DFT results

1. (10-10)-oriented β-phase Si3N4 with 3 F in place of each of 4.5 N atoms per nm² of its originally bare surface, 1.32 nm² slab cell: HSE06//r2SCAN+rVV10 (remark: a rebuilt layer, which a real surface needn't reach) HOMO level of the slab's upper half relative to vacuum -8.68 eV, E_CBM − E_vac for the slab's top half -2.92 eV
2. initially bare Si0.5Ge0.5(100), with buckled dimers (p(2×2)), after adsorbing 9.8 F per nm², 1.23 nm² slab cell: r2SCAN+rVV10 (remark: a rebuilt layer, which a real surface needn't reach; one random arrangement of the alloy; this method missed its lab check on level shifts) HOMO level of the slab's upper half relative to vacuum -6.22 eV, E_CBM − E_vac for the slab's top half -5.20 eV
3. amorphous HfO2 with F (rearranged, 0.8 O replaced per nm², 2 F added per O removed), 1.20 nm² slab cell: HSE06//r2SCAN+rVV10 (remark: one patch of a glass that a learned potential made) HOMO level of the slab's upper half relative to vacuum -8.14 eV, E_CBM − E_vac for the slab's top half -2.77 eV
4. initially bare AlN(10-10), after adsorbing 1.1 HBr per nm², 0.93 nm² cell: r2SCAN+rVV10 HOMO level of the slab's upper half relative to vacuum -6.23 eV, E_CBM − E_vac for the slab's top half -2.94 eV